Simulation summary

Formula & Symmetry & Theory & Remark & Result \\
\hline
Zn$_2$PbCs$_2$Se$_3$S & Cm & PET-OMat-S (machine-learned potential) & - & VRH shear modulus G 12.88 GPa; aggregate Young's modulus Y (VRH) 32.36 GPa; Poisson's ratio (Hill) 0.257; v$_L$ (polycrystal) 2.761 km/s; aggregate shear-wave velocity V$_S$ 1.580 km/s; Debye temperature from elastic wave velocities 166.0 K \\
MgCdF$_4$ (magnesium cadmium fluoride) & I4$_1$md & PET-MAD-S 1.6 (machine-learned potential) & - & cell volume per atom 13 Å³/atom \\
IrBaGeO$_6$ & P312 & r²SCAN & not the ground state; without LO-TO splitting & maximum zone-center phonon frequency (no LO-TO splitting) 727 cm-1 \\
Be$_2$Si$_2$AsP$_3$ & C2 & SOGGA & doubtful: it includes the strain energy of another functional's geometry & ΔE$_{mix}$ vs. I-42d BeSiP$_2$ and I-42d BeSiAs$_2$ 3.924 meV per atom \\